| crystal | system | functional | remark | binding energy of occupied level 9 counted down from the HOMO, degenerate levels counted once [eV] | binding energy of occupied level 10 counted down from the HOMO, degenerate levels counted once [eV] |
|---|---|---|---|---|---|
| gaseous B(SiH3)Cl2 | name: dichloro(silyl)borane | G0W0@ωB97X-D3(BJ)//ωB97X-D3(BJ) | not checked against measurements | 25.6 | 26.5 |